Computed values

Q: What does DFT-r2SCAN give for Au7Cu2 in P-62m?
A: The length of lattice vector a is 7.751 Å and the cell length c is 2.842 Å.

Q: What does DFT-r2SCAN give for NaGaGeS4 in I-4?
A: The length of lattice vector a is 6.213 Å and the cell length c is 8.787 Å.